Simulation summary

crystal  space group  system  theory  remark  result
AgPdF6  P-1  neutral Ag vacancy, site 1a at 0 0 0, Ag-rich  r2SCAN meta-GGA  -  unrelaxed formation energy E_f 4.99 eV; ΔM_tot 1 μB
AlGa2Zn9  P4/mmm, tetragonal  neutral missing Ga atom (V_Ga), Ga-rich growth conditions  r2SCAN meta-GGA  ends as Zn on Ga's site beside a vacancy of Zn  unrelaxed formation energy E_f 0.59 eV